single Ga atom adsorbed on TiN(111) with a monolayer of NH in the positions the next N layer would occupy | rev-vdW-DF2 (remark: the same calculation in r2SCAN+rVV10 missed its lab check on metal adatoms; an idealized termination) | adatom adsorption energy, E_ads = E(slab+atom) − E(slab) − E(atom): -2.328 eV
Bi at the Σ19 (331)[1-10] symmetric tilt grain boundary in fcc Cu, one solute atom per 1.11 nm² | RPBE (remark: the same calculation in r2SCAN missed its lab check) | ΔE_seg for the most stable segregation site, bulk Cu substitutional reference (negative = attractive): -0.79 eV
zinc-blende silicon carbide, point defect Ti_C, charge state +2, Ti relaxed off-center, resembling an interstitial–vacancy pair | HSE06 (partly with r2SCAN force constants) + T-matrix (remark: not checked against measurements; the defect's scattering is probably a little low; a charged defect's resonance can depend on the cell's size; from a small supercell, whose images affect the defect strongly) | lowest resonance frequency of phonon scattering from scattering phase shifts, sharp and broad resonances alike: 5.6 THz
monoclinic HfO₂(1̄11) hydroxylated to 2.3 bridged and 2.3 terminal OH groups/nm², surface Hf atom (bonded to 6 O, and to O of the adsorbate; 1.8 Å below the adsorbate-free surface's top heavy atom) beside intact adsorbed SiMe3(OH), coverage = 0.76/nm2 | PBEsol ΔSCF on r2SCAN+rVV10 geometries (remark: its lab check passed, but had no case like this; less sure for a transition metal in a compound) | Hf 4f7/2 relative binding energy (substrate line set to zero): 0.18 eV
In vacancy near the Al₂O₃/As-terminated In₀.₅Ga₀.₅As(001) interface, in In₀.₅Ga₀.₅As, 8.4 Å off interface 2, lower face (001) of In₀.₅Ga₀.₅As terminated by As against Al₂O₃, bonded to 4 As | HSE06 (remark: one site in one model; a metastable level; a broken-symmetry spin state; this method missed its lab check) | -1/-2 CTL relative to the In₀.₅Ga₀.₅As VBM: 0.34 eV | Ec − E(-1/-2), In₀.₅Ga₀.₅As: 0.18 eV | -1/-2 trap level above the valence band edge of amorphous Al₂O₃: 3.93 eV | (-1/-2) charge transition level below the CBM of amorphous Al₂O₃: 1.51 eV
cubic diamond (carbon), point defect Be_C, charge state +1, 3 unpaired electrons, free-carrier scattering neglected, defect concentration 1 × 10²⁰ cm⁻³ | r2SCAN + T-matrix and Boltzmann transport (remark: this method missed its lab check on dopants that give free carriers; leaves out scattering by the defect's spin or reorientation) | lattice contribution to thermal conductivity at 300 K including boundary scattering with Lb = 20 nm: 63.6 W m-1 K-1 | lattice contribution to thermal conductivity at 300 K including boundary scattering with Lb = 100 nm: 181 W m-1 K-1 | lattice contribution to thermal conductivity at 300 K including boundary scattering with Lb = 1000 nm: 433 W m-1 K-1
dissociation of adsorbed SiBrCH₃ to adsorbed CH₃ and SiBr on Si-terminated HfSi(210) (lattice constants b < c < a) | rev-vdW-DF2 | stretched C-Si bond length in the TS geometry (bond breaking): 2.91 angstrom | magnitude of the imaginary vibrational wavenumber at the saddle point, slab kept rigid: 135 cm-1 | Q_ads^TS (Bader, net): -0.73 e | ΔZPE‡ (forward): -0.07 eV
H interstitial in amorphous In-Al-Zn-O (In:Al:Zn = 3:1:2), mean over 7 sites with 1 In + 1 Zn around the site, Fermi level at the conduction band minimum, against ½H2 | HSE06 (remark: a learned potential made the glass; not checked against measurements) | defect formation energy ΔEf(q = -1) with q = -1 limited to hydride geometries: 1.07 eV
amorphous multicomponent oxide with In, Ga and Zn cations in a mole ratio of 1:2:1, In atom (bonded to 5 O; 3.82 Å from the defect) at interstitial H (charge -1; as H on metal; nearest metals Ga at 1.6 Å, In at 2.1 Å, Zn at 2.9 Å, Zn at 3.4 Å and Zn at 3.4 Å) | HSE06 on r2SCAN geometries (remark: such values missed their lab check, which had only other elements; a learned potential made the glass; usually not the lowest form at this charge; includes a lasting rearrangement of the glass) | C_Q(¹¹⁵In): -270 MHz
N vacancy complexed with added oxygen near the interface of a Si₂N₂O film with its Si(001) substrate, 0.2 Å from interface 1 on the Si side | HSE06 (remark: one site in one model; includes a wider rearrangement of the stack; this method missed its lab check) | ε(0/-1) − E_VBM, Si: 1.13 eV
NH₂/NH-terminated β-Si₃N₄(0001) (6.0 and 6.0 nm⁻², respectively), reaction N-H* + BMe3 → N-BMe2* + CH4 (first ligand exchange), slab area 1.50 nm² per cell | r2SCAN+rVV10 | E_HOMO (slab, vs. vacuum, after reaction, any gas product removed): -4.55 eV | energy of the slab's lowest unoccupied state relative to the vacuum level after reaction and removal of any gas-phase product: -0.67 eV | difference in surface-normal dipole per cell, reacted surface without any gaseous product minus the step's starting surface (positive towards the vacuum): -0.25 e Å
amorphous ternary oxide containing indium and gallium in a mole ratio of 2 to 1, O atom (bonded to 2 In and 2 Ga; to 1 In and 2 Ga without the defect; 2.55 Å from the defect) at an O vacancy holding two H (charge 0; as two H on metals; the missing O was bonded to 2 In and 2 Ga; nearest metals Ga at 2.0 Å, Ga at 2.0 Å, In at 2.6 Å, In at 2.6 Å and Ga at 3.5 Å) | LAK on r2SCAN geometries (remark: such values missed their lab check; a learned potential made the glass) | ¹⁷O quadrupole coupling C_Q (eQV_zz/h): 2.01 MHz
4H-SiC:Zn (P63mc, [Zn] = 3.0×10²¹ cm⁻³, 6.25% of Si sites), neutral impurity under periodic boundary conditions, hexagonal-layer site surrounded by 4 C, site-symmetry group 3m, cell held at the undoped r2SCAN lattice, without spin-orbit coupling | LAK on r2SCAN geometries (remark: not checked against measurements; another form is close in energy, and other methods may prefer it; its carriers are neither clearly free nor bound) | shift on doping of the fourth-lowest level into which the conduction band edge splits (minority spin): 0.651 eV | spectral weight of the fourth-lowest level into which the conduction band edge splits (minority spin): 8 %
gaseous Ni(CO)2, name: dicarbonylnickel | G0W0@ωB97X-D3(BJ)//ωB97X-D3(BJ) (remark: not checked against measurements) | EB of occupied level 7 (numbered from the HOMO, degenerate levels grouped): 16.1 eV | EB of occupied level 8 (numbered from the HOMO, degenerate levels grouped): 19.2 eV | EB of occupied level 9 (numbered from the HOMO, degenerate levels grouped): 35.0 eV
hydroxyl-covered (0001) face of alpha-Al₂O₃ bearing 15.3 bridged OH groups per square nanometre, N atom (in C4H13AlN; bonded to 3 C and Al) of the adsorbed product of the step O-H* + AlH3(NEtMe2) → O-AlH2(NEtMe2)* + H2, coverage = 0.73/nm2 | r2SCAN ΔSCF on r2SCAN+rVV10 geometries (remark: not checked against measurements; the product may have lower forms) | core-level N 1s binding-energy shift (relative to N bonded to 3 C and Al in gaseous AlH3(NEtMe2)): -1.88 eV | initial-state part of the N 1s shift (relative to N bonded to 3 C and Al in gaseous AlH3(NEtMe2)): -1.07 eV | final-state (screening) part of the N 1s shift (relative to N bonded to 3 C and Al in gaseous AlH3(NEtMe2)): -0.81 eV
amorphous InGaZnO4 with 6.9 OH per nm², band of the bend of OH bonded to Ga and In (the highest in wavenumber of 4 such; one mode per cell) at the reacting site before the step O-H* + O-WF5* → (O)2WF4* + HF (earlier: WF6 binds at O-H and loses F as HF), 1.2 nm² cell | PBEsol (remark: not checked against measurements; one small patch, and a learned potential made the glass) | per-cell infrared absorption intensity for light polarized normal to the surface: 3.4 km/mol
atomic F on the Si/Ti-terminated Ti5Si3(0001) surface, 2.1 F atoms/nm², most stable site | rev-vdW-DF2 (remark: not fully relaxed) | largest host-lattice atomic displacement u_max: 0.14 angstrom | energy cost of distorting the host lattice: 0.17 eV
hydroxylated monoclinic ZrO₂(001) (bridging OH density 7.5 nm⁻²), those unreacted O-H bonds that were held in place (2 per cell) around the step O-H* + HfCl4 → O-HfCl3* + HCl, supercell cross-section 1.1 nm² | finite-field PBEsol (remark: not checked against measurements; each bond is taken as a local mode) | integrated molar absorption coefficient summed over their IR stretching bands (before the step, field normal to the surface): 4 km/mol
amorphous multicomponent oxide with In, Ga and Zn cations in a mole ratio of 4:2:3, O atom (neighbours Zn at 1.94 Å (which has 4 O), Zn at 2.06 Å (4 O), In at 2.15 Å (5 O), In at 2.21 Å (5 O)), pristine, quenched model 5, 1 eV broadening, energies calibrated against the measured ZnO peak | LAK with a full core hole on r2SCAN geometries (remark: such values missed their lab check; a learned potential made the glass) | X-ray absorption peak energy Ep (O K edge, 5th of 5 peaks): 546.3 eV
shorted ZnO thin-film capacitor (wurtzite structure, (0001) orientation) with MoN(0001) electrodes terminated by molybdenum, 8 cation planes thick, NiAs-type MoN strained to fit the film, single domain | HSE06 band edges on the r2SCAN+rVV10 line-up (remark: this method missed its lab check; an interface reacted; a band edge is near the Fermi level in r2SCAN+rVV10, so carriers may spill into the film) | conduction-band offset from the electrode Fermi level (P away from the interface): -0.35 eV | Φn (P pointing toward the interface): -0.58 eV | φBp at the interface where P points from the electrode into the film: 2.90 eV | p-type SBH (polarization into the interface): 3.13 eV
gaseous NbO, name: niobium monoxide | binary-encounter-Bethe (BEB) theory on G0W0 levels//ωB97X-D3(BJ) (remark: not checked against measurements) | total ionisation cross section σ_ion for 8 eV electrons: 0.214 Å² | total ionisation cross section σ_ion for 10 eV electrons: 1.08 Å² | total ionisation cross section σ_ion for 12 eV electrons: 1.83 Å² | total ionisation cross section σ_ion for 15 eV electrons: 3.17 Å² | total ionisation cross section σ_ion for 20 eV electrons: 4.83 Å² | total ionisation cross section σ_ion for 30 eV electrons: 6.59 Å²
amorphous ternary oxide containing gallium and zinc in a mole ratio of 2 to 1, O vacancy (charge +1; the missing O was bonded to 2 Ga and 1 Zn; nearest metals Ga at 1.8 Å, Zn at 1.9 Å, Ga at 2.2 Å, Ga at 2.7 Å and Zn at 3.3 Å) | r2SCAN (remark: not checked against measurements; a learned potential made the glass; this form is never the stable one in HSE06) | standard deviation σ of the entire In, Ga and H hyperfine pattern in ESR: 87.8 mT | overall ESR hyperfine broadening from In, Ga and H nuclei (standard deviation σ, single dominant nucleus excluded): 5.4 mT | spin-density participation ratio normalised to a cell of about 170 atoms: 0.036
B1 lead(II) sulfide, point defect Cu_Pb | DD-RSH-CAM + a hydrogenic model with r2SCAN's band mass (remark: spin-orbit coupling matters here, and is left out; less sure for a partly filled d or f shell; this method missed its lab check) | acceptor ionization energy (0/-): 0.00 eV | (0/-) acceptor level below the conduction band: 0.59 eV
(101)-oriented alpha-cristobalite SiO₂ with 4.9 Q3 Si-OH surface sites per nm², band of the symmetric C-H stretch of CH3 bonded to N (5 modes per cell) at the reacting site after the step Hf-O-H* + Zr(NMe2)4 → Hf-O-Zr(NMe2)3* + HNMe2 (earlier: HfCl4 binds at O-H and loses Cl as HCl, then H2O replaces the grafted group's Cl with OH, releasing HCl (three times)), supercell cross-section 1.6 nm² | r2SCAN+rVV10 (remark: not checked against measurements; the product may have lower forms) | per-cell infrared absorption intensity for light polarized normal to the surface: 160 km/mol